Calculated properties

formula & symmetry & case & theory & result & observed \\
\hline
orthorhombic NaIn(TeO$_3$)$_2$ & Pbca, No. 61 & r2SCAN-optimized structure & PBEsol-1/2 & calculated band gap E$_g$ 4.41 eV & - \\
antifluorite Mg$_2$Pb & - & - & vdW-DF-cx & elastic constant C$_{33}$ 67.2 GPa; elastic constant C$_{44}$ 29.3 GPa; elastic constant C$_{66}$ 29.3 GPa & C44 30.9 GPa \\